rutile titanium(IV) oxide in P4₂/mnm, oxygen divacancy
functional: DFT-HSE06
remark: sensitive to the host's soft mode; v_O–v_O(+4) may not be converged
complex binding energy (positive means attraction) for Fermi level at the host's own trapped hole's level: 0.20 eV
complex binding energy (positive means attraction) for Fermi level in the middle of the gap: 0.20 eV

CdS₀.₅₁₄Te₀.₄₈₆ in F4̄3m, configurationally random alloy
functional: DFT-HSE06
computed band-gap energy: 1.6 eV

wollastonite-2M (monocalcium silicate), (1 0 0) facet, top layer O, then Si, 2 O and O, from the bulk band edges
functional: DFT-HSE06
CBM depth below vacuum: 2.5 eV

orthorhombic disilicon dinitride oxide, diffusion of interstitial boron, -1 charge state
functional: RPA+ on r2SCAN's orbitals
remark: this method missed its lab check
migration energy barrier E_m within the (0 0 1) plane: 3.36 eV